Calculated properties

orthorhombic Yb3Ag2HgGe3 (Ima2) / SevenNet-l3i5 (machine-learned potential) / transverse speed of sound in a polycrystal 1.590 km/s / elastic Debye temperature 189.1 K
tetragonal Ta2MnPt9 (P4/mmm), keeping the Zr2MnPt9 lattice / DFT (PBEsol) / transverse speed of sound in a polycrystal 2.387 km/s / elastic Debye temperature 318.3 K
orthorhombic CaLaGeSn (Amm2) / DFT (PBEsol) / transverse speed of sound in a polycrystal 2.433 km/s / elastic Debye temperature 266.1 K
Ti4Ir2Si3Ge (Imma) / PET-OMat-S (machine-learned potential) / transverse speed of sound in a polycrystal 3.495 km/s / elastic Debye temperature 468.6 K
orthorhombic TiNbMoCo (Imm2) / DFT (PBEsol) / transverse speed of sound in a polycrystal 2.768 km/s / elastic Debye temperature 378.9 K
orthorhombic Rb2PdO2 (Immm) / DFT (LDA) / transverse speed of sound in a polycrystal 2.272 km/s / elastic Debye temperature 295.7 K
trigonal ordered Al0.5Ga0.5N (P3m1) / DFT (r2SCAN) / transverse speed of sound in a polycrystal 5.062 km/s / elastic Debye temperature 754.5 K
TiCo4Ge3 (I4/mmm) / DFT (PBEsol) / transverse speed of sound in a polycrystal 1.858 km/s / elastic Debye temperature 275.1 K
tetragonal Fe2WCSn (P4/mmm) / DFT (PBEsol) / transverse speed of sound in a polycrystal 3.116 km/s / elastic Debye temperature 444.4 K
TaRh (Pmma) / DFT (PBEsol) / transverse speed of sound in a polycrystal 2.343 km/s / elastic Debye temperature 315.5 K
tetragonal CdFeRh4Al2 (P4/mmm) / DFT (PBEsol) / transverse speed of sound in a polycrystal 3.099 km/s / elastic Debye temperature 429.5 K
monoclinic YCuGeS3 (P2_1/m) / DFT (PBEsol) / transverse speed of sound in a polycrystal 2.290 km/s / elastic Debye temperature 279.8 K
orthorhombic Hf3W (Immm), keeping the Ta3W lattice / DFT (r2SCAN) / transverse speed of sound in a polycrystal 2.093 km/s / elastic Debye temperature 269.8 K
Hf2TiGeO8 (Cmmm) / DFT (PBEsol) / transverse speed of sound in a polycrystal 3.848 km/s / elastic Debye temperature 572.4 K
Cu3PSSe3 (Cm) / DFT (r2SCAN) / transverse speed of sound in a polycrystal 2.464 km/s / elastic Debye temperature 304.7 K
YInPt2O7 (Imma) / DFT (r2SCAN) / transverse speed of sound in a polycrystal 3.366 km/s / elastic Debye temperature 492.8 K